First-principles data

diamond-cubic germanium (space group Fd-3m)
functional: PET-MAD-S 1.6 (machine-learned potential)
estimated Vickers hardness (empirical correlation): 5.422 GPa
vL (polycrystal): 4.533 km s⁻¹
aggregate shear-wave velocity VS: 2.617 km s⁻¹
Debye temperature from elastic constants: 304.2 K
measured: Vickers hardness = 780 kgf/mm², or 7.65 GPa (diamond), longitudinal speed of sound = 5400 m/s, or 5.4 km/s, transverse speed of sound = 3.18 km/s (298 K, quasi-isotropic), Debye temperature = 373 K (calorimetric)